According to r2SCAN, Mg<sub>2</sub>Rh<sub>3</sub>Al<sub>5</sub> [C2/c] has a colour CIELAB (L*) of 78, a colour CIELAB (a*) of 1, a colour CIELAB (b*) of 5 and a colour CIELAB (C*) of 5. At the r²SCAN+rVV10 level, rhombohedral ordered Rb0.5Na0.5CaCl3 [R3, rhombohedral] shows an energy above hull of 33 meV/atom, a cohesive energy of 3.99 eV/atom and a density of 2.36 g/cm³. At the r²SCAN+rVV10 level, C23H16O [P-1] shows an energy above hull of 176 meV/atom, a cohesive energy of 5.46 eV/atom and a density of 1.36 g/cm³. According to r2SCAN, LuHfH<sub>4</sub> [P4/mmm] has a formation energy of -0.7 eV/atom. At the r²SCAN+rVV10 level, K2MgSnTe4 [I-42m] shows a theoretical band gap of 1.2 eV. According to r2SCAN, Nb<sub>2</sub>MoSb [Ama2] has a theoretical band gap with spin-orbit coupling of 0.00 eV. At the r²SCAN+U level, Cs<sub>2</sub>ThPu<sub>3</sub>O<sub>12</sub> [R-3] shows a volume of 20 Å³/atom. According to r²SCAN+rVV10, HfTe<sub>4</sub>Cl<sub>6</sub> [P-1] has a nearest neighbours (Hf–Cl) of 2.42 Å and a nearest neighbours (Te–Te) of 2.69 Å. At the r2SCAN level, ZnGa4Al2 [P21/m] shows a unscreened plasma energy of free electrons of 6.92 eV, a least unscreened plasma energy over polarisations of 5.48 eV, a lowest plasmon of 14.04 eV, a plasmonic quality −ε1/ε2 at 633 nm of 1.5, a sunlight absorbed by an opaque piece of 14 % and a daylight through a 10 nm film of 8 %. According to r2SCAN, Y<sub>2</sub>RhPt [P4/mmm] has a reflectance (450 nm) of 35 %, a reflectance (550 nm) of 49 %, a reflectance (633 nm) of 58 % and a reflectance (650 nm) of 59 %. At the r2SCAN level, Sc<sub>4</sub>CoPd<sub>3</sub> [P4/mmm] shows an electrons per atom (filled shells, Sc 3d) of 1.8, a band centre from the Fermi level (filled shells, Sc 3d) of -2.29 eV, an electrons per atom (filled shells, Co 3d) of 7.8, a band centre from the Fermi level (filled shells, Co 3d) of -2.10 eV, an electrons per atom (filled shells, Pd 4d) of 9.3 and a band centre from the Fermi level (filled shells, Pd 4d) of -3.77 eV. At the r²SCAN+U level, LiUBrF<sub>4</sub> [C2/m] shows a volume of 18 Å³/atom. At the r2SCAN level, Rh<sub>4</sub>Pt<sub>3</sub> [Imm2] shows a volume of 14 Å³/atom. At the HSE06 level, ZnCrRhO<sub>4</sub> [Imma] shows a theoretical band gap of 3.0 eV. According to r²SCAN+rVV10, 2H-NbSe2 [P63/mmc] has a mean interband ε2 from 800 to 2500 nm of 3.9. According to r2SCAN, Ba<sub>4</sub>ScPu<sub>3</sub>O<sub>12</sub> [Im-3m] has a volume of 16 Å³/atom.